At the rVV10 level, Ge2Pb2Se3Te3 [Cm, monoclinic] shows a volume of 29.6 Å³ per atom.